Computed values

DFT-r2SCAN predicts that delafossite YCuO2 in R-3m has a mass that the first step gives off as O2 of 4.3 %.